Calculated properties

O_i in the W(110)/a-Al2O3/W(110) stack with 6.2 excess O per nm², 1.3 Å from the electrode's outer plane at interface 2, 8.8×10¹³ per cm² | PBEsol (remark: one site in one model) | ΔN_Bader of the electrode due to the defect (positive for electrons gained) -1.04 | Bader charge of the O atom -1.31 e
V_O defect in a stack of a-HfO2 sandwiched between TaN(001) electrodes, with added O at an areal density of 4.8 nm⁻², 4.1 Å from the electrode's outer plane at interface 1, in the amorphous HfO2, at a site bonded to 3 Hf, 8.0×10¹³ per cm² | LAK (remark: one site in one model) | ΔN_Bader of the electrode due to the defect (positive for electrons gained) 1.04
F on O's site in a stack of amorphous ZrO2 between Pt(111) electrodes, 2.4 Å from the electrode's outer plane at interface 1, at a site bonded to 1 Pt + 3 Zr, 9.9×10¹³ per cm² | HSE06 (remark: one site in one model; run without spin) | ΔN_Bader of the electrode due to the defect (positive for electrons gained) 0.37 | Bader charge of the F atom -0.81 e
an O vacancy in a stack of amorphous SiO2 between Ru(0001) electrodes with 1.1 more O per nm², 2.0 Å from the electrode's outer plane at interface 1, at a site bonded to 1 Ru + 1 Si, 10.5×10¹³ per cm² | PBEsol (remark: one site in one model) | ΔN_Bader of the electrode due to the defect (positive for electrons gained) 0.52
C in place of O in the a-SiO2 stack between W(110) electrodes, with an added 1.8 O/nm², 1.2 Å from the electrode's outer plane at interface 1, at a site bonded to 1 Si + 2 W, 8.8×10¹³ per cm² | LAK (remark: one site in one model; unstable Bader basins) | ΔN_Bader of the electrode due to the defect (positive for electrons gained) -0.55 | Bader charge of the C atom -2.00 e
F interstitial in a TaN(001)/amorphous Al2O3/TaN(001) stack containing 4.8 additional O per nm², 2.0 Å from the electrode's outer plane at interface 1, 8.0×10¹³ per cm² | r²SCAN (remark: one site in one model) | ΔN_Bader of the electrode due to the defect (positive for electrons gained) -0.65 | shortest bond length of the F atom, to Al 1.71 angstrom | Bader charge of the F atom -0.87 e
Ti on Hf's site in a stack of monoclinic HfO2(010) between TiN(001) electrodes with 3.7 more O per nm², 3.2 Å from the electrode's outer plane at interface 1, in the monoclinic HfO2, at a site bonded to 6 O, 9.4×10¹³ per cm² | r²SCAN (remark: one site in one model) | ΔN_Bader of the electrode due to the defect (positive for electrons gained) 0.04 | shortest bond length of the Ti atom, to O 1.77 angstrom | Bader charge of the Ti atom 2.32 e
Mo on Si's site in a stack of amorphous SiO2 between Mo(110) electrodes with 1.8 more O per nm², 2.4 Å from the electrode's outer plane at interface 1, at a site bonded to 4 O, 8.9×10¹³ per cm² | LAK (remark: one site in one model; includes another atom's leaving its site) | ΔN_Bader of the electrode due to the defect (positive for electrons gained) -0.79 | Bader charge of the Mo atom 1.31 e
O vacancy in monoclinic ZrO2(010) stack with TiN(001) electrodes and 5.5 extra O per nm², 4.4 Å from the electrode's outer plane at interface 1, in the monoclinic ZrO2, at a site bonded to 4 Zr, 9.2×10¹³ per cm² | r²SCAN (remark: one site in one model; only metastable here) | ΔN_Bader of the electrode due to the defect (positive for electrons gained) 0.38 | shortest cross-vacancy Zr-Zr distance 3.54 angstrom
N interstitial in an Ru(0001)/amorphous HfO2/Ru(0001) stack, 1.0 Å from the electrode's outer plane at interface 1, 10.5×10¹³ per cm² | r²SCAN (remark: one site in one model) | ΔN_Bader of the electrode due to the defect (positive for electrons gained) -1.08 | shortest bond length of the N atom, to Ru 1.93 angstrom | Bader charge of the N atom -1.19 e
N_O in an amorphous-Al2O3 stack between TiN(001) electrodes carrying 5.2×10¹⁴ additional O per cm², 1.9 Å from the electrode's outer plane at interface 1, at a site bonded to 2 Al + 1 Ti, 8.6×10¹³ per cm² | LAK (remark: one site in one model) | ΔN_Bader of the electrode due to the defect (positive for electrons gained) -0.25 | Bader charge of the N atom -1.83 e
Mo(110)/monoclinic HfO2(010)/Mo(110) heterostructure with 5.6 added O atoms per nm² and Nb replacing one Hf atom, 3.2 Å from the electrode's outer plane at interface 1, in the monoclinic HfO2, at a site bonded to 7 O, 9.4×10¹³ per cm² | r²SCAN (remark: one site in one model) | ΔN_Bader of the electrode due to the defect (positive for electrons gained) 0.30 | shortest bond length of the Nb atom, to O 1.95 angstrom | Bader charge of the Nb atom 2.80 e
interstitial H in a stack of a-HfO2 between W(110) electrodes, O-enriched by 6.2 per nm², 1.2 Å from the electrode's outer plane at interface 1, 8.8×10¹³ per cm² | r²SCAN (remark: one site in one model) | ΔN_Bader of the electrode due to the defect (positive for electrons gained) -0.33 | shortest bond length of the H atom, to W 1.85 angstrom | Bader charge of the H atom -0.42 e
interstitial O in a stack of amorphous HfO2 and amorphous SiO2 between TiN(001) electrodes with 1.7 more O per nm², 2.0 Å from the electrode's outer plane at interface 2 (with the amorphous SiO2), 8.6×10¹³ per cm² | LAK (remark: one site in one model) | ΔN_Bader of the electrode due to the defect (positive for electrons gained) -0.88 | Bader charge of the O atom -1.21 e
Zr-site Si in TiN(111)/o-phase Hf0.5Zr0.5O2/TiN(111), 2.1 Å from the electrode's outer plane at interface 1, at a site bonded to 6 O, 6.3×10¹³ per cm² | r²SCAN (remark: one site in one model; the defect moves or rebonds away from this site; includes another atom's leaving its site) | ΔN_Bader of the electrode due to the defect (positive for electrons gained) -0.16 | shortest bond length of the Si atom, to O 1.76 angstrom | Bader charge of the Si atom -0.46 e
O vacancy in a stack of orthorhombic Hf0.5Zr0.5O2 between W(001) electrodes with 6.0 more O per nm², 2.1 Å from the electrode's outer plane at interface 1, at a site bonded to 1 W + 2 Zr, 7.5×10¹³ per cm² | PBEsol (remark: one site in one model) | ΔN_Bader of the electrode due to the defect (positive for electrons gained) 0.84
N on O's site in a stack of amorphous SiO2 between Pt(111) electrodes, 1.3 Å from the electrode's outer plane at interface 1, at a site bonded to 2 Pt + 1 Si, 9.9×10¹³ per cm² | LAK (remark: one site in one model; run without spin) | ΔN_Bader of the electrode due to the defect (positive for electrons gained) -0.02 | Bader charge of the N atom -1.33 e
Ta on Hf's site in a stack of monoclinic HfO2(001) between TaC(001) electrodes, 3.3 Å from the electrode's outer plane at interface 1, in the monoclinic HfO2, at a site bonded to 1 C + 5 O, 7.5×10¹³ per cm² | LAK (remark: one site in one model; the defect moves or rebonds away from this site; includes another atom's leaving its site) | ΔN_Bader of the electrode due to the defect (positive for electrons gained) 0.73 | Bader charge of the Ta atom 2.71 e
La on Al's site in a stack of amorphous Al2O3 between Mo(110) electrodes, 2.7 Å from the electrode's outer plane at interface 1, at a site bonded to 4 O, 8.9×10¹³ per cm² | HSE06 (remark: one site in one model) | ΔN_Bader of the electrode due to the defect (positive for electrons gained) -0.09 | Bader charge of the La atom 2.06 e
V_O defect in a stack of a-Al2O3 sandwiched between Pt(111) electrodes, 7.5 Å from the electrode's outer plane at interface 1, in the amorphous Al2O3, at a site bonded to 3 Al, 9.9×10¹³ per cm² | r²SCAN (remark: one site in one model; includes another atom's leaving its site) | ΔN_Bader of the electrode due to the defect (positive for electrons gained) 1.14 | shortest cross-vacancy Al-Al distance 3.28 angstrom
Si_Hf in the Ti3AlC(001)–m-HfO2(001)–Ti3AlC(001) capacitor stack, 2.9 Å from the electrode's outer plane at interface 1, at a site bonded to 6 O, 7.5×10¹³ per cm² | r²SCAN (remark: one site in one model) | ΔN_Bader of the electrode due to the defect (positive for electrons gained) 0.10 | shortest bond length of the Si atom, to O 1.63 angstrom | Bader charge of the Si atom 3.31 e
O interstitial in an Ru(0001)/amorphous Al2O3/Ru(0001) stack, 1.4 Å from the electrode's outer plane at interface 1, 10.5×10¹³ per cm² | r²SCAN (remark: one site in one model) | ΔN_Bader of the electrode due to the defect (positive for electrons gained) -1.03 | shortest bond length of the O atom, to Al 1.71 angstrom | Bader charge of the O atom -1.34 e
fluorine on oxygen's site in a stack of monoclinic HfO2(010) sandwiched between Pt(111) electrodes, 2.4 Å from the electrode's outer plane at interface 1, at a site bonded to 2 Hf + 1 Pt, 9.4×10¹³ per cm² | LAK (remark: one site in one model; run without spin) | ΔN_Bader of the electrode due to the defect (positive for electrons gained) 0.38 | Bader charge of the F atom -0.82 e
Cl_O in an amorphous-SiO2 stack between TaN(001) electrodes carrying 4.0×10¹⁴ additional O per cm², 2.5 Å from the electrode's outer plane at interface 1, at a site bonded to 1 Si + 1 Ta, 8.0×10¹³ per cm² | LAK (remark: one site in one model) | ΔN_Bader of the electrode due to the defect (positive for electrons gained) 0.54 | Bader charge of the Cl atom -0.80 e